Computed values

Cs<sub>2</sub>SrZn<sub>2</sub>Se<sub>4</sub> (#12) | GGA-PBEsol | enthalpy of formation -1.20 eV/atom
FrTl<sub>2</sub>NbSe<sub>2</sub>S<sub>2</sub> (#42) | PBEsol+SOC (remark: doubtful: it includes the strain energy of another functional's geometry) | enthalpy of formation -0.73 eV/atom
AgHSe (#39) | r²SCAN (remark: doubtful: it includes the strain energy of another functional's geometry) | enthalpy of formation -0.06 eV/atom
ZnCd3Se2Te2 (Amm2) | GGA-PBEsol | enthalpy of formation -0.46 eV/atom
NbV<sub>2</sub>Fe<sub>3</sub>Ir<sub>3</sub>Ni<sub>3</sub> (#2) | r²SCAN (remark: doubtful) | enthalpy of formation -0.32 eV/atom
TaNbPt<sub>4</sub>Al<sub>6</sub> (#139) | r2SCAN+rVV10 | enthalpy of formation -0.77 eV/atom
LaLuV<sub>2</sub>O<sub>8</sub> (#119) | GGA-PBEsol | enthalpy of formation -3.07 eV/atom
LiYTe<sub>2</sub> (#156) | r²SCAN | enthalpy of formation -1.54 eV/atom